Computed values

BaIr2Si9 (C2/c), (111) surface, ending in BaSi over 4 Si, from the bulk band edges; HSE; electron affinity (EA) 3.09 eV
Pd4Ti2HfSb4(1 0 1) (I-42m), Pd termination above TiSb, from the bulk band edges; HSE; electron affinity (EA) 3.56 eV
Ba3(BO3)2 (R-3c), (01-12) surface, ending in O over Ba, from the bulk band edges; HSE; electron affinity (EA) -0.45 eV
Fe2TlS2(0 4 1) (Cmcm), Tl termination above S, from the bulk band edges; HSE; electron affinity (EA) 3.01 eV
ordered InAs0.875P0.125(1 0 0) (F-43m), half a layer of In termination above 4 As, from the bulk band edges; HSE; electron affinity (EA) 4.33 eV
Tl3VSe4 (I-43m), (100) surface, ending in 2 Se over Tl3V, from the bulk band edges; r2SCAN+rVV10; electron affinity (EA) 4.49 eV
SnSr2(1 0 0) (Pnma), Sr termination above Sr and 2 Sn, from the bulk band edges; r²SCAN; electron affinity (EA) 1.77 eV
CsCl-type CsI(1 0 0) (Pm-3m), half a layer of Cs termination above I, from the bulk band edges; HSE; electron affinity (EA) -0.89 eV; vs observed: CsI (Pm-3m): electron affinity 0.1 eV
CdBeTe2 (Pmc21), (100) surface, ending in BeTe over CdTe, from the bulk band edges; HSE; electron affinity (EA) 3.23 eV
chalcopyrite AgInSe2 (I-42d), (110) surface, ending in AgInSe2 over AgInSe2, from the bulk band edges; HSE; electron affinity (EA) 5.02 eV
WO3(0 0 1) (P21/c), O termination above WO2, from the bulk band edges; HSE; electron affinity (EA) 5.95 eV
MoY3O7(1 1 0) (C2221), half a layer of O termination above 2 O, 2 Y, 2 Y, 2 O, 2 O and 3 O, from the bulk band edges; r2SCAN+U; electron affinity (EA) 4.21 eV
Si2SeS3 (Cm), (40-1) surface, ending in S over Se, from the bulk band edges; HSE; electron affinity (EA) 3.14 eV
HfLa2O5(1 0 1) (Pnma), half a layer of O termination above Hf, from the bulk band edges; HSE; electron affinity (EA) 0.99 eV
TeO2(1 0 0) (C2/c), O termination above Te, from the bulk band edges; HSE; electron affinity (EA) 3.81 eV
VF5(0 0 1) (Pnma), F termination above F and 2 F, from the bulk band edges; HSE; electron affinity (EA) 6.97 eV
GaAlN2 (I-42d), (110) surface, ending in GaAlN2 over GaAlN2, from the bulk band edges; r²SCAN; electron affinity (EA) 2.80 eV
InScBa2S5(0 1 0) (Cmc21), S termination above InS, from the bulk band edges; r2SCAN+rVV10; electron affinity (EA) 4.05 eV
PtP2O7(1 1 -1) (P21/c), O termination above O (out of 3 O), O, P, PO2, O, 2 O (out of 3 O) and O, from the bulk band edges; HSE; electron affinity (EA) 7.59 eV
spinel CdDy2S4(1 1 1), half a layer of Dy termination above Cd, from the bulk band edges; r2SCAN+rVV10 (remark: 4f levels left out); electron affinity (EA) 3.51 eV
SrAu2P4 (Fddd), (001) surface, ending in half a plane of Sr over AuP2, from the bulk band edges; r²SCAN; electron affinity (EA) 2.52 eV
C18H36La2O18S6(0 1 -1) (P-1), H (out of CH2) termination above O, H (out of H2S), half a layer of H, HS (out of H2S), CH (out of CH2) and CO, from the bulk band edges; HSE; electron affinity (EA) 0.85 eV
HfCu2Sr2S5(3 1 -1) (C2/m), Cu termination above SrS, from the bulk band edges; HSE; electron affinity (EA) 3.40 eV
Ti8SrBa7O24(1 1 0) (I4mm), half a layer of O termination above Ba4Ti4O4, from the bulk band edges; HSE; electron affinity (EA) 3.79 eV
SmBS3(0 1 0) (Pna21), S termination above S, from the bulk band edges; HSE (remark: 4f levels left out); electron affinity (EA) 3.54 eV
half-Heusler TbNiSb (F-43m), (111) surface, ending in Tb over Ni, from the bulk band edges; HSE (remark: 4f levels left out); electron affinity (EA) 2.71 eV
SbAsTe3(0 0 1) (C2/m), As termination above Te, from the bulk band edges; HSE; electron affinity (EA) 4.25 eV
Ca4PNSe(0 1 0) (Cmcm), Ca termination above Ca and PSe, from the bulk band edges; HSE; electron affinity (EA) 1.85 eV
MoNbSr2O6(1 1 -1) (C2/m), O termination above NbMoO2, from the bulk band edges; HSE; electron affinity (EA) 2.41 eV
triclinic Sn2P2O7(0 1 0), Sn termination above O, from the bulk band edges; r²SCAN; electron affinity (EA) 1.99 eV
TaBa2N3(0 1 0) (C2/c), 2 Ba termination above 2 N, 2 Ba and 2 N, from the bulk band edges; HSE; electron affinity (EA) -0.31 eV
SnAu2BaS4(0 1 1) (C2221), AuS2 termination above 2 S, from the bulk band edges; HSE; electron affinity (EA) 4.24 eV